Calculated properties

[transition-state theory on HSE06-D3(BJ)//r2SCAN+rVV10] methylated a-SiO2 (SiOCH model) with 2.8 Si-CH3 and 1.4 OH per nm², reaction [C4H11O3Si]* + Ru(tmm)(CO)3 → [C4H11O3Si]Ru(tmm)(CO)2* + CO (Ru(tmm)(CO)3 = tricarbonyl(trimethylenemethane)ruthenium) at a full inhibitor layer of butyltrihydroxysilane (bound by Si(nBu)(OH)3 → SiC4H11O3* + H*; 2.8 per nm²), 10 Pa gas pressure, 1.45 nm² cell (remark: not checked against measurements; an unconfirmed saddle; one patch of a glass that a learned potential made; the slab may have a lower form; with estimated vibrations): log10(r_net / s⁻¹) per site at 150 °C, competing reactions neglected = -17.3, log10(r_net / s⁻¹) per site at 250 °C, competing reactions neglected = -14.1, log10(r_net / s⁻¹) per site at 350 °C, competing reactions neglected = -11.9